{"compound": "Au2Nb3", "space_group": "I4/mmm", "method": "GGA-PBEsol", "formation energy [eV/atom]": -0.19}
{"compound": "Al3P2As", "space_group": "Pmn21", "method": "r2SCAN meta-GGA", "bulk modulus [GPa]": 86}